formula & space group & case & theory & remark & energy of formation [eV/atom] \\
\hline
VSnS$_2$Se$_2$ & P2/m & nanosheet, 1-layer slab & rev-vdW-DF2 & - & -0.47 \\
Hf$_2$TiSnS$_8$ & C2/m & - & r²SCAN+D3(BJ) & - & -1.46 \\
monoclinic WNbTe₄ & Cm & ultrathin sheet, 1 monolayer & rev-vdW-DF2 & - & -0.14 \\
HoFe3BC & P63/mmc & - & mBEEF & doubtful: it includes the strain energy of another functional's geometry & -0.02 \\